formula & symmetry & case & observed & theory & remark & result \\
\hline
monoclinic GaAl$_{3}$N$_{2}$P$_{2}$ & Pm & Ge$_{P}$ (next to 2 Al and 2 Ga), site fraction 1/8 & - & LDA & doubtful & net spin magnetization integrated over the cell 0.326 μ_B; maximum local spin moment 0.107 μ_B \\
CaMgGe & F-43m & - & - & PET-OMat-S (machine-learned potential) & without LO-TO splitting & highest phonon wavenumber at q = 0 (without LO–TO splitting) 213 1/cm \\
rock-salt LaSb & Fm-3m & (001) surface, 13.1 Å film & - & PET-OMat-S (machine-learned potential) & - & surface energy 0.48 J/m^2 \\
Zn2PBr & P3m1 & - & - & LDA & doubtful: it includes the strain energy of another functional's geometry & formation energy -0.43 eV atom⁻¹ \\
rhombohedral Ge$_{3}$Si$_{3}$N$_{8}$ & R3 & neutral Ge$_{Si}$, 28-atom cell, chemical potentials of the pure elements & - & PET-OMat-S+D3(BJ) (machine-learned potential) & - & formation energy 2.34 eV \\
monoclinic In$_{2}$GaSe$_{3}$ & Cm & - & - & PET-OMat-S+D3(BJ) (machine-learned potential) & - & modulus of rigidity (Hill average) 14.46 GPa; E$_{Hill}$ 36.99 GPa; ν (Hill average) 0.279 \\
orthorhombic WMoO$_{6}$ & Pmn2$_{1}$ & freestanding sheet, 1 monolayer & - & rev-vdW-DF2 & doubtful & E$_{vac}$ − E$_{VBM}$ 9.00 eV \\
rhombohedral Al$_{2}$AsSb (11$\bar{2}$0) & R3m & slab thickness = 10.6 Å & - & PBEsol & doubtful: it includes the strain energy of another functional's geometry & surface energy 0.68 J/m^2 \\
Ni2Al5 & R-3m & (11-20) surface, 7.0 Å film & - & revPBE & doubtful: it includes the strain energy of another functional's geometry & surface energy 1.36 J/m^2 \\
rhombohedral manganese monoxide & R$\bar{3}$m & neutral V$_{Mn}$, 28-site supercell, μ_Mn at the Mn-rich limit & - & AM05 & doubtful: it includes the strain energy of another functional's geometry & formation energy -0.30 eV \\
trigonal Mo$_{4}$SSe$_{7}$ & P3m1 & P$_{Se}$ (site 3 of 7), site fraction 1/21 & - & LDA & doubtful & net spin magnetization integrated over the cell 0.054 μ_B; maximum local spin moment 0.019 μ_B \\
rhombohedral GaAlP$_{2}$ & R3m & neutral Al$_{P}$ (next to 1 Al and 3 Ga), 28-atom supercell & - & PBE & doubtful: the moment doesn't fit the electron count, so bands are partly filled on this k-mesh & net spin magnetization integrated over the cell 1.837 μ_B; maximum local spin moment 0.131 μ_B \\
tetragonal ZrTiN$_{2}$ & P4/mmm & - & - & WC & - & DOS near E$_{F}$ (about ±0.4 eV) 0.410 states/eV per atom \\
orthorhombic Sc$_{3}$Hf$_{2}$ZrFeTe$_{2}$ & Amm2 & - & - & PBE & doubtful & maximum local spin moment 0.411 μ_B \\
monoclinic Ca$_{4}$SnPbO$_{8}$ & P2/m & - & - & MACE-MPA-0 (machine-learned potential) & - & mean atomic volume 13.9 A^3/atom \\
W & Im-3m & (110) surface, 13.4 Å film & work function 5.1 eV (single crystal, (110) face, relative to W foil reference taken as 4.55 eV) & r2SCAN & - & workfunction 4.94 eV \\
PtFe$_{3}$ & - & (111)-cut slab, with a thickness of about 8 Å & - & PBEsol & - & net magnetic moment μ 2.14 μ_B/atom \\
orthorhombic VW$_{2}$ & Fmmm & - & - & PET-OMAD-S (machine-learned potential) & - & mean atomic volume 14.9 A^3/atom \\
TiPtSe4 & P-3m1 & neutral Se vacancy (next to 3 Ti), 24-atom cell & - & PBE+D3(BJ) & - & DOS near E$_{F}$ (about ±0.4 eV) 0.451 states/eV per atom \\
monoclinic Sc$_{5}$InN$_{6}$ (100) & C2/m & slab thickness = 9.5 Å & - & PBE & - & computed band-gap energy 0.59 eV \\
triclinic Ni$_{4}$P$_{2}$SbAsS$_{4}$ & P1 & - & - & SevenNet-l3i5 (machine-learned potential) & - & bulk modulus 107 GPa \\
monoclinic HZO (001) & P2$_{1}$ & slab thickness = 5.3 Å & - & PBE & - & surface energy 1.97 J/m^2 \\
boron arsenide & - & neutral V$_{As}$ in a sheet, 32-atom supercell & - & PBEsol+D3(BJ) & - & net spin magnetization integrated over the cell 1 μ_B; maximum local spin moment 0.389 μ_B \\
triclinic Mg$_{4}$SnGeSi$_{2}$N$_{8}$ & P1 & - & - & PBEsol & - & theoretical density 4.049 g/cm^3; mean nearest-neighbor separation 1.856 Å; a-axis length 5.161 Å; b 5.494 Å; unit cell dimension c 6.607 Å; average distance from Ge to its 4 nearest neighbors 1.879 Å \\
monoclinic NiCu$_{4}$ (100) & C2/m & slab thickness = 7.1 Å & - & EAM (force field) & - & surface energy 2.32 J/m^2 \\
orthorhombic Pb$_{2}$SSe (100) & Pmn2$_{1}$ & slab thickness = 4.3 Å & - & PBEsol & - & electron affinity (EA) 3.27 eV \\
frankdicksonite (barium fluoride) & - & neutral V$_{F}$, 24-atom supercell & - & PBE & - & maximum local spin moment 0.028 μ_B \\
orthorhombic hafnium & Cmcm & Zr$_{Hf}$, 12.5% Zr-doped, under +0.75% (10$\bar{1}$0) epitaxial strain & - & r2SCAN & - & DOS near E$_{F}$ (about ±0.4 eV) 0.783 states/eV per atom \\
PdCoOSe & R3m & - & - & PET-MAD-S 1.6 (machine-learned potential) & - & lowest zone-center optical phonon frequency (negative if imaginary) 97.14 1/cm \\
rhombohedral ZnSiPAs & R3m & In$_{Zn}$, site fraction 1/7 & - & rev-vdW-DF2 & - & ΔE$_{sub}$ 0.50 eV \\
trigonal NaLiSeS & P3m1 & - & - & PBE+D3(BJ) & doubtful: it includes the strain energy of another functional's geometry & formation energy -0.90 eV atom⁻¹ \\
CdHgTe2 & P1 & neutral Hg vacancy (2-fold site), 24-atom cell, from the pure elements & - & TPSS & doubtful: it includes the strain energy of another functional's geometry & formation energy 0.84 eV \\